Calculated properties

Q: What does r2SCAN give for Be$_4$Ca$_2$Pt$_5$ (Fmmm)?
A: The reflectivity (450 nm) is 60 %, the reflectivity (550 nm) is 65 %, the reflectivity (633 nm) is 66 % and the reflectivity (650 nm) is 67 %.

Task: estimate the r2SCAN+rVV10 result for CdNa$_2$PuSb$_2$ (Pmc2$_1$).
Answer: magnetization 0.42 T and P(E$_F$) 78 %

Task: estimate the r2SCAN result for B$_4$Mn$_5$Y$_2$ (Fmmm).
Answer: density of electronic states at ε$_F$ 0.41 per eV per atom

Q: What does r2SCAN+rVV10 shifted to the HSE06 gap give for Tl2CaTa2O7 (C2/m)?
A: The index of refraction at 589 nm along a principal axis tilted 43° from a is 2.29, the n (E ∥ b, λ = 589 nm) is 2.33 and the principal refractive index at 589 nm (axis inclined 33° to c) is 2.40.